Ga12 La4 Pt1 in No. 229 by r2SCAN -> interband imaginary permittivity ε″ at 0.5 eV 96, interband imaginary permittivity ε″ at 0.75 eV 61, interband imaginary permittivity ε″ at 1 eV 38, interband imaginary permittivity ε″ at 1.25 eV 46, interband imaginary permittivity ε″ at 1.5 eV 39, interband imaginary permittivity ε″ at 2 eV 32
Au3 Ir1 Mg4 in No. 123 by r2SCAN -> interband imaginary permittivity ε″ at 0.5 eV 75, interband imaginary permittivity ε″ at 0.75 eV 51, interband imaginary permittivity ε″ at 1 eV 51, interband imaginary permittivity ε″ at 1.25 eV 45, interband imaginary permittivity ε″ at 1.5 eV 32, interband imaginary permittivity ε″ at 2 eV 15
Er5S7 in C2/m by r2SCAN -> interband imaginary permittivity ε″ at 0.5 eV 1.3, interband imaginary permittivity ε″ at 0.75 eV 3.7, interband imaginary permittivity ε″ at 1 eV 4.4, interband imaginary permittivity ε″ at 1.25 eV 3.3, interband imaginary permittivity ε″ at 1.5 eV 2.9, interband imaginary permittivity ε″ at 2 eV 1.3
Cu1 In2 Nb1 in No. 123 by r2SCAN -> interband imaginary permittivity ε″ at 3 eV 14, interband imaginary permittivity ε″ at 5 eV 15
MgTiAuZn in F-43m by r2SCAN -> interband imaginary permittivity ε″ at 3 eV 9.0, interband imaginary permittivity ε″ at 5 eV 11
Ag1 Se1 Te2 Y4 in No. 10 by r2SCAN+rVV10 -> interband imaginary permittivity ε″ at 0.5 eV 40, interband imaginary permittivity ε″ at 0.75 eV 30, interband imaginary permittivity ε″ at 1 eV 23, interband imaginary permittivity ε″ at 1.25 eV 15, interband imaginary permittivity ε″ at 1.5 eV 11, interband imaginary permittivity ε″ at 2 eV 7.4
Ga1 Rh1 Sn1 in No. 216 by r2SCAN -> interband imaginary permittivity ε″ at 0.5 eV 26, interband imaginary permittivity ε″ at 0.75 eV 20, interband imaginary permittivity ε″ at 1 eV 10, interband imaginary permittivity ε″ at 1.25 eV 6.2, interband imaginary permittivity ε″ at 1.5 eV 5.4, interband imaginary permittivity ε″ at 2 eV 6.6
Ir1 Mg3 Zn8 in No. 160 by r2SCAN -> interband imaginary permittivity ε″ at 3 eV 20, interband imaginary permittivity ε″ at 5 eV 5.8
Ge1 S1 Te2 Y4 in No. 10 by r2SCAN+rVV10 -> interband imaginary permittivity ε″ at 0.5 eV 14, interband imaginary permittivity ε″ at 0.75 eV 8.0, interband imaginary permittivity ε″ at 1 eV 4.0, interband imaginary permittivity ε″ at 1.25 eV 6.4, interband imaginary permittivity ε″ at 1.5 eV 8.0, interband imaginary permittivity ε″ at 2 eV 8.2
Ca2 Cu1 Rh1 in No. 11 by r2SCAN -> interband imaginary permittivity ε″ at 3 eV 10, interband imaginary permittivity ε″ at 5 eV 3.3
Er1 Sb1 Zr1 in No. 139 by r2SCAN -> interband imaginary permittivity ε″ at 3 eV 12, interband imaginary permittivity ε″ at 5 eV 10
YScSb2 in P4/mmm by r2SCAN+rVV10 -> interband imaginary permittivity ε″ at 0.5 eV 3.6, interband imaginary permittivity ε″ at 0.75 eV 1.7, interband imaginary permittivity ε″ at 1 eV 14, interband imaginary permittivity ε″ at 1.25 eV 17, interband imaginary permittivity ε″ at 1.5 eV 16, interband imaginary permittivity ε″ at 2 eV 14
Y3ScCSb2 in Immm by r2SCAN -> interband imaginary permittivity ε″ at 0.5 eV 30, interband imaginary permittivity ε″ at 0.75 eV 20, interband imaginary permittivity ε″ at 1 eV 16, interband imaginary permittivity ε″ at 1.25 eV 11, interband imaginary permittivity ε″ at 1.5 eV 9.8, interband imaginary permittivity ε″ at 2 eV 6.8
Al2 Ni5 Sc1 in No. 139 by r2SCAN -> interband imaginary permittivity ε″ at 3 eV 14, interband imaginary permittivity ε″ at 5 eV 13
Ni6 Sc3 Zn2 in No. 229 by r2SCAN -> interband imaginary permittivity ε″ at 0.5 eV 50, interband imaginary permittivity ε″ at 0.75 eV 41, interband imaginary permittivity ε″ at 1 eV 47, interband imaginary permittivity ε″ at 1.25 eV 36, interband imaginary permittivity ε″ at 1.5 eV 33, interband imaginary permittivity ε″ at 2 eV 31
Co1 La1 O6 Ru1 in No. 149 by r2SCAN+U -> interband imaginary permittivity ε″ at 3 eV 4.8, interband imaginary permittivity ε″ at 5 eV 6.0
Hf2Pd8P in Immm by r2SCAN -> interband imaginary permittivity ε″ at 3 eV 17, interband imaginary permittivity ε″ at 5 eV 11
ScTiAl4 in F-43m by r2SCAN -> interband imaginary permittivity ε″ at 3 eV 16, interband imaginary permittivity ε″ at 5 eV 12
Cr1 Ni1 Pt1 Rh1 in No. 47 by r2SCAN -> interband imaginary permittivity ε″ at 3 eV 17, interband imaginary permittivity ε″ at 5 eV 5.9
Pd15 Sn1 Y4 in No. 123 by r2SCAN -> interband imaginary permittivity ε″ at 3 eV 19, interband imaginary permittivity ε″ at 5 eV 10
Y6PtSe2S3 in C2/m by r2SCAN -> interband imaginary permittivity ε″ at 3 eV 2.9, interband imaginary permittivity ε″ at 5 eV 6.1
LaAg4Zn8 in I4/mmm by r2SCAN -> interband imaginary permittivity ε″ at 0.5 eV 168, interband imaginary permittivity ε″ at 0.75 eV 73, interband imaginary permittivity ε″ at 1 eV 36, interband imaginary permittivity ε″ at 1.25 eV 22, interband imaginary permittivity ε″ at 1.5 eV 18, interband imaginary permittivity ε″ at 2 eV 16
Pd6Ga2As in P-62m by r2SCAN -> interband imaginary permittivity ε″ at 3 eV 10, interband imaginary permittivity ε″ at 5 eV 6.8
C2 P1 S1 Ti4 in No. 187 by r2SCAN -> interband imaginary permittivity ε″ at 3 eV 12, interband imaginary permittivity ε″ at 5 eV 11